crystal, symmetry, case, method, remark, substitutional energy [eV]
triclinic RbGaBr6, P1, "S on the Br site (S_Br) (site 3 of 6), substituted fraction x = 1/18", r2SCAN, doubtful: it includes the strain energy of another functional's geometry, 2.43
monoclinic ordered In0.5Ga0.5N, Cm, "Zn on the In site (Zn_In) (site 2 of 4), substituted fraction x = 1/8", r²SCAN+D3(BJ), -, 1.34